Compound; Space group; Case; Method; Remark; Result
monoclinic HfO2; P21/c; Ti on Hf's site next to Y on Hf's site, in its lowest form at each charge; DD-r²SCAN; not checked against measurements; "lowest principal value of the force dipole tensor at defect charge q = -1, Fermi level at the top of the valence band (positive when it dilates the crystal) -1.6 eV; intermediate principal value of the elastic dipole tensor (positive = expansive) for charge state -1, Fermi level at the VBM 3.9 eV; largest elastic dipole eigenvalue at charge -1, Fermi energy at the valence-band maximum (positive if the lattice expands) 9.1 eV"
alpha-aluminum(III) oxide; #167; (Cl_O + N_O) complex, in its lowest form at each charge; DFT-r2SCAN; "the supercell may bias an open shell's anisotropy; not checked against measurements"; "lowest principal value of the force dipole tensor at defect charge q = +1, Fermi level at the top of the valence band (positive when it dilates the crystal) 15.3 eV; intermediate principal value of the elastic dipole tensor (positive = expansive) for charge state +1, Fermi level at the VBM 19.0 eV; largest elastic dipole eigenvalue at charge +1, Fermi energy at the valence-band maximum (positive if the lattice expands) 31.3 eV"
beta-gallium sesquioxide; #12; (S_O + Va_Ga) complex, in its lowest form at each charge; DD-r²SCAN; not checked against measurements; "lowest principal value of the force dipole tensor at defect charge q = -3, Fermi level at the top of the valence band (positive when it dilates the crystal) -2.7 eV; intermediate principal value of the elastic dipole tensor (positive = expansive) for charge state -3, Fermi level at the VBM 11.8 eV; largest elastic dipole eigenvalue at charge -3, Fermi energy at the valence-band maximum (positive if the lattice expands) 19.2 eV"
wurtzite gallium mononitride; #186; (Mn_Ga + Sn_Ga) complex, in its lowest form at each charge; DFT-r2SCAN; "the pair may not be bound; not checked against measurements"; "lowest principal value of the force dipole tensor at defect charge q = +2, Fermi level at the top of the valence band (positive when it dilates the crystal) 3.5 eV; intermediate principal value of the elastic dipole tensor (positive = expansive) for charge state +2, Fermi level at the VBM 10.1 eV; largest elastic dipole eigenvalue at charge +2, Fermi energy at the valence-band maximum (positive if the lattice expands) 14.9 eV"